First-principles data

## ZrSiGe (space group F222)
PBE results
DOS near EF (about ±0.2 eV): 0.342 states/eV per atom

## tetragonal Fe₄Co₃Ni (space group P4/mmm)
PBE results
DOS near EF (about ±0.2 eV): 1.021 states/eV per atom
spin polarisation in the vicinity of the Fermi level: -70.03 %
maximum local spin moment: 2.777 μ_B